Computed values

With ωB97M-V//r²SCAN+rVV10, we obtain for the reaction SiH2(g) → SiH2* (addition to dangling bonds; one Si atom bonds to the bare site) at a bare C atom on otherwise H-covered diamond(111) (a neighbouring C bears H, 0.88 nm² cell) (remark: not checked against measurements; a structure isn't fully relaxed) a reaction energy relative to the separated reactants of -2.56 eV.
Calculations on the band of the antisymmetric Si-O stretch of O bonded to C and Si (mixed with the O-C stretch of CH3 bonded to O; 2 modes per cell) at the reacting site after the step O-H* + Si(nPr)(OMe)3 → O-Si(OMe)3* + C3H8 on α-cristobalite SiO2(101) with 4.9 single silanols per nm² (1.6 nm² cell) with DFT (PBEsol) (remark: such values missed their lab check in r2SCAN+rVV10; the product may have lower forms) yield a harmonic band position averaged over modes with intensities as weights of 854 1/cm.
With r²SCAN+rVV10, we obtain for the reaction Hf-O + CH3OH → Hf-OCH3 + H-O of one molecule with one Hf-O bond in HfSiO4 in non-crystalline form (representative Hf–O bond of 2.11 Å, attacked Hf 6-coordinated by O, leaving O bonded to 1 Si and 2 Hf at 92° and 135° to the bond, reactant complex with the molecule alongside) (remark: a learned potential made the glass) a Bader atomic charge Q of the attacked hafnium centre of 2.69 e, an atoms-in-molecules (AIM) net charge of the leaving oxygen of -1.49 e, a partial charge (Bader) on the molecule's O of -1.22 e and an AIM charge on the hydrogen atom being transferred of 0.66 e.
With r²SCAN-D4//ωB97X-D3(BJ), we obtain for the homogeneous gas-phase protolytic reaction between Pt(OH)F5 and H2O producing Pt(OH)2F4 and HF (remark: the same calculation in ωB97M-V missed its lab check on transition metals' reaction enthalpies; strong spin-orbit coupling is left out) a heat of reaction ΔH at 298 K of -56.8 kJ/mol.
Calculations on the reaction W-O + H2S → W-SH + H-O of one molecule with one W-O bond in WO3 in non-crystalline form (on average for 3 bonds taken as representative) with PBE0-D3(BJ) on r²SCAN+rVV10 geometries (remark: barely checked against measurements; a learned potential made the glass; its cells are open ones, with large voids; probably about 0.2 eV too low, to judge by coupled cluster on molecules; the search is unsure in glasses with a metal; at some sites the attacked bond doesn't fully break; at some sites a higher saddle may lie on the way) yield a reaction barrier measured from the free molecule and the empty glass of 0.59 eV.
Calculations on a Si vacancy near the interface of Si2N2O on Si(001) (0.9 Å into the Si from interface 1, at a site bonded to 2 N + 2 Si) with HISS (remark: one site in one model; one charge is only metastable; a nearby site is lower; a lower state of another sort isn't counted; includes a wider rearrangement of the stack; the carrier is trapped on other atoms nearby; its rebonding leaves an atom further out short of a bond; the same calculation in HSE06 missed its lab check) yield a (-1/-2) charge transition level above the Si VBM of 1.61 eV.
Calculations on an F atom (in C2F3O2; bonded to C; one of 3 alike) of reacted CF3COOH (split into C2F3O2 (on Zr) and H (on O)) on bare (-111) surface of monoclinic ZrO2 (adsorption density 0.75 nm⁻²) with HSE06 ΔSCF on r²SCAN+rVV10 geometries (remark: not checked against measurements; other products may be lower) yield an EB(F 1s) − EB(F 1s, F bonded to C in CF3COOH gas) of -1.54 eV.
Calculations on the reaction RuO(dmpd)* → RuO* + dmpd* on Ru(0001) (dmpd: 2,4-dimethylpentadienyl) with RPBE//rev-vdW-DF2 (remark: close to its periodic image, so may depend on the cell's size; the barrier may be far too high, as the path may not begin at the reactant's lowest pose; the saddle is mainly another motion than the bond's breaking) yield an Ea from the adsorbed reactant of 0.98 eV.
Calculations on the recoil ejection of Ti from the surface of O-substituted TiN(100) (2.8 O per nm² on N sites), initially bare (θ = 0° kick along the outward normal to Ti, 8.224 eV, anchored by 3 Ti-N and 2 Ti-O bonds, 0.22 Å below the highest atom, 0.71 nm² cell, 0 K, single trajectory) with r²SCAN molecular dynamics yield a perpendicular kinetic energy E⊥ of Ti at 9.3 fs of 7.31 eV, a perpendicular kinetic energy E⊥ of Ti at 19.67 fs of 5.85 eV, a perpendicular kinetic energy E⊥ of Ti at 29.48 fs of 4.33 eV, a perpendicular kinetic energy E⊥ of Ti at 43.69 fs of 2.70 eV, a perpendicular kinetic energy E⊥ of Ti at 60.44 fs of 1.68 eV and a perpendicular kinetic energy E⊥ of Ti at 82.9 fs of 1.13 eV.
Calculations on the reaction H2* → 2 H* on Al-terminated RuAl(100) precovered with 14.9 Al per nm² (1.07 nm² cell) with harmonic transition-state theory on r²SCAN+rVV10//rev-vdW-DF2 (remark: the same calculation in rev-vdW-DF2 missed its lab check on clean surfaces' barriers; the layer is metastable) yield a base-10 logarithm of the forward reaction rate constant in s⁻¹ at 200 °C of 6.0, a base-10 logarithm of the forward reaction rate constant in s⁻¹ at 300 °C of 6.7, a base-10 logarithm of the forward reaction rate constant in s⁻¹ at 400 °C of 7.1, a common logarithm of the rate constant of the back reaction in s⁻¹ per site, at 300 °C and unit coverages of 4.8 and a common logarithm of the reaction probability per molecule striking the surface from the gas at 300 °C of -4.7.
With r²SCAN with HSE06 band edges, we obtain for In-site Ru in ordered In0.25Al0.75As (space group P-43m, cubic) (chemically ordered alloy) (remark: such peaks were too low in GaN) a peak emission energy Eem for electron capture at charge +1 (if radiative) of 1.03 eV.
With DD-PBE0 on HSE06 geometries, we obtain for Se on Si's site next to Te on Si's site in diamond cubic Si (space group Fd-3m) (charge +1, spin 1/2, about C3v symmetry, nucleus: Si with 4 Si at 2.34 to 2.36 Å, 5.79 Å from the atom with the most spin, mean of 3 alike) (remark: probably depends on the cell's size; sensitive to the k-mesh) a spin density integrated over the atom's Voronoi cell of 0.005 electrons.
Calculations on the etch step *ZnF2 + *O + HF(g) + HF(g) → *ZnF2-F + *O-H + HF(g), where F is shared with Zn and Zn (HF splitting its H-F bond over ZnF2 and O, with a second HF as the proton's relay) on wurtzite ZnO(0001) fluorinated with 5.6 bridging F nm⁻² (supercell cross-section 1.08 nm²) with HSE06-D3(BJ)//r²SCAN+rVV10 (remark: not checked against measurements; a barrierless path may exist; a higher saddle may lie on the way; other bonds change too; the polar slab has an unscreened field; the saddle covers only a later part of the step) yield an overall activation barrier including desorption (largest uphill energy difference from any state to a later one) of 1.05 eV.
Calculations on gaseous P(OMe)3 (name: trimethoxyphosphine) with binary-encounter-Bethe (BEB) theory on Hartree-Fock orbitals with an ωB97M-V threshold (remark: this method missed its lab check) yield a maximum total ionisation cross section by electron impact of 15.2 Å².
With RPBE//r²SCAN+rVV10, we obtain for the etch step (*As)2(*AsH)GaBr → the surface without it + GaBr(g) (GaBr leaving; once the site has reacted with 1 HBr) on bare GaAs(110) (1.35 nm² cell) (remark: not checked against measurements; it's only for a move to another site) a reaction energy, products adsorbed (before desorption) of 0.99 eV.
Calculations on O2 adsorbate on the clean (110) face of rutile-structured GeO2 (adsorbed as the whole molecule, 0.93 per square nanometre) with r²SCAN+rVV10 yield a Bader net charge on the adsorbed molecule or its fragments of 0.01 e, a VL shift upon adsorption of -0.23 eV and an absolute Hirshfeld spin moment of the adsorbate of 1.95 μB.
Calculations on a complex of F in an interstitial position and Si-site Sc in 4H-silicon carbide (4H polytype, charge -1, spin 1/2, on the quasi-cubic site of Si, about C1 symmetry, nucleus: Sc with 1 F at 2.11 Å and 4 C at 2.11 to 2.26 Å, part of the defect, 2.26 Å from the atom with the most spin) with hybrid DFT (HSE06) (remark: this charge is never the stable one) yield a spin density integrated over the atom's Voronoi cell of 0.095 electrons, a site-projected net spin of s character (PAW sphere) of 0.005 electrons, an integrated p spin density inside the atomic PAW sphere of 0.027 electrons and a d-orbital spin population in the atom's PAW sphere of 0.083 electrons.
Calculations on the nearest metal to an H on metal at an O vacancy holding two H (charge +2) in a-In-Zn-O (cation ratio In:Zn = 2:1) with HSE06 ΔSCF on r²SCAN geometries (remark: not checked against measurements; a learned potential made the glass; some sites include a lasting rearrangement of the glass) yield an In 3d ΔBE spread (1σ over the 6 selected sites that are In) of 0.23 eV.
Calculations on adsorbed SiH3SiH2 on Mo(321) with preadsorbed Br at 6.3 atoms/nm² (cell cross-section 1.11 nm^2) with rev-vdW-DF2 (remark: the layer rearranges into a higher form than its reference, and a lower one may exist) yield a shortest interfacial Si–Mo bond, adsorbate Si to surface Mo of 2.45 angstrom, a shortest interfacial H–Mo bond, adsorbate H to surface Mo of 1.84 angstrom, a maximum Si-H bond length within the adsorbate of 1.69 angstrom and a Si–Si bond distance in the adsorbate of 2.63 angstrom.
Calculations on CuGaP2Se6 monolayer, CuInP2S6 structure type (search in a 1×2 supercell, lowest structure kept, polar-phase lattice, SG P21) with r²SCAN+rVV10 (remark: not checked against measurements; only roughly relaxed, and may have returned to the polar or another known form) yield a relative energy (polar phase taken as zero) of 44 meV per 10-atom cell, a magnitude of ΔV across it of 0.00 V and a thickness between the outermost atomic planes of 3.90 angstrom.
Calculations on In-site Er in bixbyite indium(III) oxide (space group Ia-3, cubic) (indium site of C2 point symmetry, charge q = +2, scattering from mobile carriers omitted) with HSE06 (partly with r²SCAN force constants) + T-matrix and Boltzmann transport (remark: the same calculation in r2SCAN missed its lab check on dopants that give free carriers; the defect's scattering is probably a little low) yield a defect concentration for a 10% reduction in lattice thermal conductivity at 300 K of 5.3e+19 cm⁻³.
With DFT (r2SCAN), we obtain for an O vacancy near the interface of orthorhombic Hf0.5Zr0.5O2(100) on amorphous Al2O3 (distance from interface 1 into o-Hf0.5Zr0.5O2: 5.9 Å, site bonded to 1 hafnium and 2 zirconium atoms) (remark: one site in one model; a metastable level in HSE06; the defect moves or rebonds away from this site; the same calculation in HSE06 missed its lab check) a CTL (+2/+1) relative to the o-Hf0.5Zr0.5O2 VBM of 4.04 eV.
Calculations on K in an interstitial position in hafnia (space group Pca21, orthorhombic) with hybrid DFT (HSE06) (remark: this charge state isn't settled) yield a minimum K–O interatomic distance in charge state -5 of 2.22 angstrom.
With rev-vdW-DF2//r²SCAN+rVV10, we obtain for the reaction O-H* + Ti(OEt)4 → O-Ti(OEt)3* + EtOH (first ligand exchange) on hydroxylated α-Al2O3(0001), with 15.3 bridging OH per nm² (1.37 nm² cell) (remark: not checked against measurements) a ΔE_ads of the pre-reaction complex (negative when bound) of -1.45 eV, a reaction energy from separated reactants to separated products of -0.80 eV, a net energy change from isolated reactants to isolated products at the most favorable site examined of -1.06 eV, a reaction energy from isolated reactants to adsorbed products (before desorption) of -1.63 eV and an E_des of the gas-phase product of 0.83 eV.
With DFT (r2SCAN), we obtain for Co substitution for Ti at the (131) TB of C54 TiSi2 (one solute per 0.73 nm² of boundary, lattice parameters ordered a < b < c) (remark: not checked against measurements) an effect of solute on work of separation, per solute atom, Rice-Wang (positive = cohesion-enhancing, negative = embrittling), ground-state solute site on either fracture surface of -0.96 eV, a change in the Griffith work of interfacial separation due to the solute (most stable site on either fracture surface) of -0.21 J/m² and a surface segregation energy from a substitutional site in bulk TiSi2, solute at its most stable site on either fracture surface (negative if bound) of -1.72 eV.
Calculations on Ge in solid solution in zirconium (space group P63/mmc, hexagonal) with PBEsol on r²SCAN geometries (remark: the same calculation in r2SCAN missed its lab check on differences between solutes) yield an equilibrium activation energy for diffusion by the vacancy mechanism, relative to its most stable site of 3.13 eV.
Calculations on a complex of O-site S and Ga-site Fe in β-gallium(III) oxide (space group C2/m, monoclinic) (charge +2, spin 5/2, on the O site with 3 Ga at a mean 1.91 Å and the Ga site with 6 O at a mean 2.00 Å, about C1 symmetry, nucleus: O with 2 Ga at 1.85 to 1.87 Å and 1 Fe at 1.94 Å, 1.94 Å from the atom with the most spin) with r²SCAN on HSE06 geometries yield an electric quadrupole interaction constant eQV_zz/h of O-17 of 5.49 MHz and a spin density integrated over the atom's Voronoi cell of 0.141 electrons.
With ωB97X-D3(BJ), we obtain for the reactant complex of the gas-phase ligand exchange TaH3Cp2 + Zn(C2H5)2 → TaH2(C2H5)Cp2 + ZnH(C2H5) (singlet) a r(Ta–H) of the scissile bond of 1.79 angstrom, a MBO of the Ta–H bond that breaks in the reaction of 0.74, a r(Zn–C) of the scissile bond of 2.01 angstrom, a MBO of the Zn–C bond that breaks in the reaction of 0.94, a Ta-C internuclear distance for the bond formed in going from reactants to products of 4.22 angstrom and a bond order (Mayer) of the Ta–C bond formed on going from reactants to products of 0.00.
With transition-state theory on r²SCAN+rVV10, we obtain for an isolated W adatom on Ta(110) with 25% Zn in the top layer (remark: not checked against measurements; the added element's arrangement is assumed) a jump rate per path along the easiest diffusion direction at 25 °C of 8.8e-12 s⁻¹, a jump rate per path along the easiest diffusion direction at 100 °C of 4.9e-07 s⁻¹, a jump rate per path along the easiest diffusion direction at 250 °C of 0.13 s⁻¹ and a jump rate per path along the easiest diffusion direction at 400 °C of 120 s⁻¹.
Calculations on Ru on Ge's site in diamond-cubic Ge (space group Fd-3m) (at the measured lattice, charge -1, spin 1/2, about C3v symmetry, nucleus: Ge with 4 Ge at 2.45 Å, 4.08 Å from the atom with the most spin, mean of 3 alike) with hybrid DFT (HSE06) (remark: sensitive to the k-mesh; rough, as it's sensitive to the k-mesh; the isotropic part lacks core polarization) yield a ⁷³Ge A-tensor principal component with the smallest absolute value of -38.6 MHz, a ⁷³Ge principal hyperfine coupling constant of intermediate magnitude of -39.4 MHz and a germanium-73 hyperfine interaction along the principal axis of strongest coupling of -43.3 MHz.
Calculations on the formation of SiH3* and Cl* from SiH3Cl* on the Co/Si-terminated CoSi(100) slab with CH2CHCH2 preadsorbed at a surface density of 3.4 nm⁻² (cell cross-section 1.17 nm^2) with harmonic transition-state theory on rev-vdW-DF2 (remark: this method missed its lab check on clean surfaces' barriers; the layer rearranges into a higher form than its reference, and a lower one may exist; it may split as it lands) yield a base-10 logarithm of the forward reaction rate constant in s⁻¹ at 200 °C of 5.0, a base-10 logarithm of the forward reaction rate constant in s⁻¹ at 300 °C of 6.3 and a base-10 logarithm of the forward reaction rate constant in s⁻¹ at 400 °C of 7.2.
Calculations on a Ga atom (bonded to 4 O; 3.34 Å from the defect) at interstitial H (charge -1; as a hydroxyl; nearest metals In at 2.6 Å, Ga at 2.6 Å, In at 2.7 Å, Ga at 2.8 Å and In at 2.8 Å) in amorphous In-Ga-Zn oxide (In:Ga:Zn = 2:3:1) with LAK on r²SCAN geometries (remark: such values missed their lab check; a learned potential made the glass; metals trap two of the electrons, and in HSE06 such forms are almost never as stable as charge +1; includes a lasting rearrangement of the glass; the sign means little, as η is near 1) yield a ⁷¹Ga quadrupolar coupling constant C_Q of -11.8 MHz.